First-principles data

r2SCAN+rVV10//rev-vdW-DF2 gives the reaction C2H5* → CH3CH* + H* on Ir(111) (remark: the same calculation in rev-vdW-DF2 missed its lab check) an activation barrier from the adsorbed reactant of 0.26 eV.

r2SCAN+rVV10//rev-vdW-DF2 gives SiCl2* → SiCl* + Cl* on Ni(111) (remark: the same calculation in rev-vdW-DF2 missed its lab check) an activation barrier from the adsorbed reactant of 0.15 eV and an energy of the transition state relative to the gas-phase reactant of -3.15 eV.

rev-vdW-DF2 gives the elementary step C2H4* → 2CH2* on the Ru(0001) surface (remark: this method missed its lab check) an activation barrier from the adsorbed reactant of 0.97 eV and an energy of the transition state relative to the gas-phase reactant of -0.48 eV.

rev-vdW-DF2 gives IrI2_ad → IrI_ad + I_ad on IrSi (011) (Si-terminated, axes b < a < c) (remark: this method missed its lab check) an activation barrier from the adsorbed reactant of 0.29 eV.

rev-vdW-DF2 gives the surface reaction CH3C(CH2)O_ads → CH3CO_ads + CH2_ads over Cu(111) (remark: this method missed its lab check) an activation barrier from the adsorbed reactant of 1.59 eV.

optB88-vdW//rev-vdW-DF2 predicts that the transfer of one N(CH3)2 ligand from adsorbed Ti(N(CH3)2)Cl2 onto the N/Ti-terminated TiN(100) surface to leave adsorbed TiCl2 (remark: the same calculation in rev-vdW-DF2 missed its lab check) has an activation barrier from the adsorbed reactant of 1.60 eV.

rev-vdW-DF2 gives the reaction Ni(CH2CCH2)(Cp)* → Ni(Cp)* + CH2CCH2* on Ni-terminated δ-Ni2Si(100) (axes b < a < c) (remark: this method missed its lab check) an activation barrier from the adsorbed reactant of 0.31 eV.

rev-vdW-DF2 predicts that the reaction Mo(CH3C(CH2)(CH3)N)* → Mo* + CH3C(CH2)(CH3)N* on Si-terminated hexagonal MoSi2(10-11) (remark: this method missed its lab check; the saddle has no imaginary mode on a rigid slab; the surface itself rearranges; the barrier may be too low, as DFT didn't follow the whole path; a much lower path may exist) has an activation barrier from the adsorbed reactant of 1.59 eV.

rev-vdW-DF2 predicts that HCO* → CO* + H* on Mo(321) (remark: this method missed its lab check) has an activation barrier from the adsorbed reactant of 0.56 eV.

optB88-vdW//rev-vdW-DF2 predicts that the reaction SiH3CH3* → CH3* + SiH3* on Si-terminated TiSi(210) (axes b < c < a) (remark: the same calculation in rev-vdW-DF2 missed its lab check) has an activation barrier from the adsorbed reactant of 1.20 eV and an energy of the transition state relative to the gas-phase reactant of 0.11 eV.

RPBE//rev-vdW-DF2 gives loss of one H atom from adsorbed SiH3I to the surface, forming SiH2I* and H*, on Si-terminated NiSi2(111) (remark: the reactant is unbound in this method, so this means little) an activation barrier from the adsorbed reactant of 0.60 eV.

r2SCAN+rVV10//rev-vdW-DF2 gives H-H bond scission in adsorbed H2 to give 2 H* on Rh(211) precovered by 15.0 H nm⁻² (surface cell area 1.07 nm²) (remark: the same calculation in rev-vdW-DF2 missed its lab check on clean surfaces' barriers; a pose with a barely broken bond is lower; an adsorbed state may be short-lived; only a state on top of the layer, and a chemisorbed one may have been missed; it may split as it lands; getting through the layer probably has a higher barrier; the slab's lower magnetic state isn't used; the top lies below the separated reactants or products) an activation barrier from the adsorbed reactant of -0.24 eV.

rev-vdW-DF2 predicts that loss of one H atom from adsorbed CH3C(CH2)OH to the surface, forming CH3C(CH)OH* and H*, on Si-terminated CoSi2(111) (remark: this method missed its lab check) has an activation barrier from the adsorbed reactant of 0.50 eV and an energy of the transition state relative to the gas-phase reactant of -0.31 eV.

r2SCAN+rVV10//rev-vdW-DF2 gives SiFCH3* dissociation to CH3* + SiF* on TaSi2(10-12)-Si (remark: the same calculation in rev-vdW-DF2 missed its lab check; the barrier may be too low, as DFT didn't follow the whole path) an activation barrier from the adsorbed reactant of 0.94 eV.

r2SCAN+rVV10//rev-vdW-DF2 gives CH3CH2C* → CH3CHC* + H* on Co(0001) (remark: the same calculation in rev-vdW-DF2 missed its lab check) an activation barrier from the adsorbed reactant of 0.57 eV.

optB88-vdW//rev-vdW-DF2 predicts that the Pt(CO)2* → Pt(CO)* + CO* step on the Si-terminated PtSi(011) surface, indexed with b < a < c (remark: the same calculation in rev-vdW-DF2 missed its lab check) has an activation barrier from the adsorbed reactant of 0.60 eV.

rev-vdW-DF2 gives the CoSi(100) surface reaction SiClN(C(CH3)(NCH(CH3)2))(CH(CH3)2) → iPr-amd + SiCl (Co/Si termination, all species adsorbed) (iPr-amd: N,N'-diisopropylacetamidinate) (remark: this method missed its lab check) an activation barrier from the adsorbed reactant of 0.12 eV.

RPBE//rev-vdW-DF2 predicts that the decomposition of adsorbed Al(CH3CH(CH2)CH3)3Br to adsorbed Al(CH3CH(CH2)CH3)3 and adsorbed Br on Al3Sc(111) terminated by both Al and Sc (remark: only an estimate, as no saddle converged) has an activation barrier from the adsorbed reactant of 0.04 eV.

optB88-vdW//rev-vdW-DF2 gives the reaction Ti(CH3CH(CH3)O)3(CH3C(CH3)O)* → Ti(CH3CH(CH3)O)3* + CH3C(CH3)O* on Si-terminated C54-TiSi2(111) (remark: the same calculation in rev-vdW-DF2 missed its lab check) an activation barrier from the adsorbed reactant of 0.76 eV.

rev-vdW-DF2 gives the reaction Al(N(CH3)2)2(CH3)* → Al(N(CH3)2)2* + CH3* on Al-terminated Al3Ti(110) (remark: this method missed its lab check) an activation barrier from the adsorbed reactant of 0.72 eV and an energy of the transition state relative to the gas-phase reactant of -1.89 eV.

rev-vdW-DF2 gives the reaction CH3NCH2* → CH3NCH* + H* on Si-terminated ZrSi2(021) (axes c < a < b) (remark: this method missed its lab check) an activation barrier from the adsorbed reactant of 0.74 eV and an energy of the transition state relative to the gas-phase reactant of -1.05 eV.

r2SCAN+rVV10//rev-vdW-DF2 gives BHOH* → BOH* + H* on W(110) (remark: the same calculation in rev-vdW-DF2 missed its lab check) an activation barrier from the adsorbed reactant of 0.14 eV.

r2SCAN+rVV10//rev-vdW-DF2 predicts that the reaction Mo(CO)* → Mo* + CO* on Si-terminated Mo5Si3(110) (remark: the same calculation in rev-vdW-DF2 missed its lab check) has an activation barrier from the adsorbed reactant of 1.61 eV.

RPBE//rev-vdW-DF2 gives loss of one Cl atom from adsorbed AlBrCl to the surface, forming AlBr* and Cl*, on Al-terminated Al3Ta(110) an activation barrier from the adsorbed reactant of 0.50 eV.

RPBE//rev-vdW-DF2 gives the reaction MoO2(NH3)Br2* → MoO2(NH3)Br* + Br* on Mo/N-terminated β-Mo2N(001) (remark: further bonds break past the saddle) an activation barrier from the adsorbed reactant of 0.56 eV.

r2SCAN+rVV10//rev-vdW-DF2 gives cleavage of iodine from surface-bound SiHI2, with SiHI and I both staying adsorbed, on tetragonal WSi2(112) terminated by silicon (remark: the same calculation in rev-vdW-DF2 missed its lab check; the path may rise further; only an estimate, as no saddle converged) an activation barrier from the adsorbed reactant of 0.45 eV.

r2SCAN+rVV10//rev-vdW-DF2 gives the reaction CH3C(CH2)C(CH2)CH2* → CH2C(CH2)C(CH2)CH2* + H* on Ru/Si-terminated CsCl-type RuSi(110) (remark: the same calculation in rev-vdW-DF2 missed its lab check) an activation barrier from the adsorbed reactant of 1.05 eV.

optB88-vdW//rev-vdW-DF2 predicts that the reaction Ta((CH3)3CNH)N* → TaN* + (CH3)3CNH* on N-terminated ε-TaN(10-11) (remark: the same calculation in rev-vdW-DF2 missed its lab check; an earlier saddle may be higher) has an activation barrier from the adsorbed reactant of 0.78 eV.

rev-vdW-DF2 gives the dissociation of adsorbed H2O to adsorbed OH and H on Sc/Si-terminated ScSi(010) (unit cell with c < a < b) (remark: this method missed its lab check) an activation barrier from the adsorbed reactant of 0.52 eV and an energy of the transition state relative to the gas-phase reactant of -0.33 eV.

RPBE//rev-vdW-DF2 gives the reaction Ni(CH2CHCH2)(Cp)* → Ni(Cp)* + CH2CHCH2* on Al/Ni-terminated NiAl(110) precovered with 2.1 CH2CHCH2 per nm² (surface cell area 0.94 nm²) (remark: DFT didn't follow the whole path; the reactant is unbound in this method, so this means little) an activation barrier from the adsorbed reactant of 1.47 eV.

optB88-vdW//rev-vdW-DF2 gives the reaction CH3NCH* → CH3N* + CH* on Si-terminated HfSi(210) (axes b < c < a) (remark: the same calculation in rev-vdW-DF2 missed its lab check) an activation barrier from the adsorbed reactant of 0.98 eV.

RPBE//rev-vdW-DF2 predicts that loss of one Cl atom from adsorbed SiHCl3 to the surface, forming SiHCl2* and Cl*, on Si-terminated NbSi2(10-12) (remark: the path may rise further; only an estimate, as no saddle converged; the reactant is unbound in this method, so this means little) has an activation barrier from the adsorbed reactant of 0.27 eV.